First-principles data

rev-vdW-DF2 run on PtO_ads → Pt_ads + O_ads on the (111) surface of platinum (remark: the barrier may be far too high, as the path may not begin at the reactant's lowest pose) finished: d(Pt–O) at the transition state for the bond being cleaved = 2.29 Å, imaginary frequency of the transition state (magnitude, rigid slab) = 159 cm⁻¹, net Bader charge of the adsorbate at the transition state = -0.55 e, zero-point energy correction to the forward activation energy = -0.02 eV